Simulation summary

DFT-r2SCAN predicts that SnSiO4 (P2/c) has a mean electron mass of 0.31 m_e.

r2SCAN+D3(BJ) predicts that GaIn3Ge4O14 (R-3m) has a mean electron mass of 0.23 m_e.

DFT-PBEsol predicts that CaSrO2 (R-3m) has a mean electron mass of 0.53 m_e.

LDA+U predicts that BiZn3Sr3As2H3 (R3) (remark: doubtful) has a mean electron mass of 0.25 m_e.

DFT-PBEsol gives Ru3Ti2P2 (R3m) a mean electron mass of 0.72 m_e.

DFT-HSE06 predicts that BeZnCdS2Se (P21) has a mean electron mass of 0.22 m_e.

PBEsol+D3(BJ) gives Al2GaBAs4 (R3m) (remark: doubtful: the gap is so narrow that the bands may be inverted) a mean electron mass of 0.09 m_e.

DFT-PBEsol predicts that CaSn2S3 (P-3m1) has a mean electron mass of 0.19 m_e.